DFT results

When ZnNiGeO₄ (Pnma) is calculated with r2SCAN+U, the calculated band gap is 2.5 eV. When Cs₂PrF₅ (Pnma) is calculated with r2SCAN+rVV10, the cell volume per atom is 21 Å^3/atom. We ran HSE06 hybrid DFT on YSc₃O₆ (Ia3̄) and found that its calculated smallest direct gap is 5.47 eV. We ran HSE06 hybrid DFT on In₂Te₂S (Cc) and found that its calculated smallest direct gap is 0.99 eV and its calculated energy gap including spin-orbit interaction is 0.91 eV. We ran HSE06 hybrid DFT on AgCuZnGeTe4 (I-4) and found that its calculated smallest direct gap is 1.01 eV and its calculated energy gap including spin-orbit interaction is 0.74 eV. We ran r2SCAN+U on FeTi₇F₂₄ (P1̄) and found that its density is 3.14 g/cc and its formation energy ΔE_cp relative to the most competing phases is 4 meV per atom. We ran r2SCAN+rVV10 on the (010) surface of CdSbP (C2) and found that its surface energy is 0.6 J/m². When TiSi₂O₆ (C2) is calculated with r2SCAN meta-GGA, the E_form is -3.1 eV per atom. We ran r2SCAN meta-GGA on Nb₃V (Cmcm) and found that its E_form is 0.0 eV per atom. When Cs4MnF6 (R-3c) is calculated with r2SCANh (remark: the magnetic order is undecided), the largest atomic magnetic moment is 4.29 μB, the magnetization is 0.23 T and the ferromagnetic stabilization energy relative to the lowest competing magnetic order is 0.0 meV per magnetic atom. When the (011̄1) face of Rh₂AlGe₂ (P3̄m1) is calculated with r2SCAN meta-GGA, the surface energy is 1.2 J/m². We ran r2SCAN meta-GGA on the (023) face of SrAu₂SnS₄ (C222₁) (remark: perhaps lowered by a distortion) and found that its surface energy is 0.3 J/m².